DFT results

Compound, Theory, Longitudinal zero-field splitting [MHz], E (ZFS) [MHz]
"NV⁻ in 3C-SiC with back C at (−1.7, −0.3, 0)% strain", PBE spin-spin tensor, 2161, 456